First-principles data

RPBE on r2SCAN geometries run on bare Si(100)-p(2×2) surface with asymmetric dimers, one impact of a neutral 50 eV Ar atom, incident at 75° from the normal, on a line that passes 0.90 Å from Si at the top and 1.96 Å from Si 0.7 Å below the top, slab at 0 K (remark: not checked against measurements; one trajectory, not a mean; too near zero to tell its sign) finished: lasting energy change (of the relaxed slab and whatever left it, at rest, over the untouched slab and the free projectile) = 0.36 eV